Computed values

Calculations on the aqueous reaction HF + Si(OH)3(OSi(OH)2(NHSiH3)) → SiH3(NH2) + Si(OH)3(OSiF(OH)2) (1 M undissociated species in pure water, implicit solvent only) with ωB97M-V/SMD//B3LYP-D4 (remark: checked against only a few measurements; the continuum hydrates HF too weakly) yield a Gibbs free energy of reaction at 25 °C of -68.6 kJ mol⁻¹ and a ΔrE (electronic) of -58.9 kJ mol⁻¹.
Calculations on the reaction HCl + SiF(OH)2(OSiH3) → SiH3(OH) + SiFCl(OH)2 in aqueous solution (1 M undissociated species in pure water, implicit solvent only) with LC-ωPBE-D3(BJ)/SMD//B3LYP-D4 (remark: checked against only a few measurements) yield a Gibbs free energy of reaction at 25 °C of 20.5 kJ mol⁻¹.
Calculations on H3PO4 + Ge(OH)3(OSiH3) → P(O)(OH)2(OGe(OH)3) + SiH3(OH) in water (1 M undissociated species in pure water, implicit solvent only) with PBE0-D3(BJ)/SMD//B3LYP-D4 (remark: checked against only a few measurements) yield a Gibbs free energy of reaction at 25 °C of 6.0 kJ mol⁻¹.
With PBE0-D3(BJ)/SMD//B3LYP-D4, we obtain for the aqueous reaction Cl2 + SiH2(SiH3)2 → SiH3Cl + SiH2Cl(SiH3) (undissociated molecules at 1 mol/L in pure water, no explicit solvent) (remark: checked against only a few measurements) a Gibbs free energy of reaction at 25 °C of -337.9 kJ mol⁻¹.
With ωB97M-V/C-PCM//B3LYP-D4, we obtain for the Si(OH)3(OHf(OH)3) → Si(OH)3(OP(O)(OH)2) step in water (H3PO4 consumed, Hf(OH)4 produced) (1 M undissociated species in pure water, implicit solvent only) (remark: checked against only a few measurements) a Gibbs free energy of reaction at 25 °C of 21.1 kJ mol⁻¹.
Calculations on the aqueous transformation of the reactants H2O2 and Al(OH)2(OAl(OH)2(H2O))(H2O) into the products Al(OH)2(OOH)(H2O) and Al(OH)3(H2O) (1 M undissociated species in pure water, implicit solvent only) with ωB97M-V/C-PCM//B3LYP-D4 (remark: checked against only a few measurements) yield a Gibbs free energy of reaction at 25 °C of 62.5 kJ mol⁻¹.
Calculations on the reaction HF + GeH2(OH)(GeH3) → GeH4 + GeH2F(OH) in aqueous solution (1 M undissociated species in pure water, implicit solvent only) with ωB97M-V/SMD//B3LYP-D4 (remark: checked against only a few measurements; the continuum hydrates HF too weakly) yield a Gibbs free energy of reaction at 25 °C of -50.5 kJ mol⁻¹ and a ΔrE (electronic) of -43.4 kJ mol⁻¹.
With LC-ωPBE-D3(BJ)/SMD//B3LYP-D4, we obtain for the aqueous reaction H2O + InCl2(AsH2)(H2O) → AsH3 + InCl2(OH)(H2O) (undissociated molecules at 1 mol/L in pure water, no explicit solvent) (remark: checked against only a few measurements) a Gibbs free energy of reaction at 25 °C of 44.6 kJ mol⁻¹.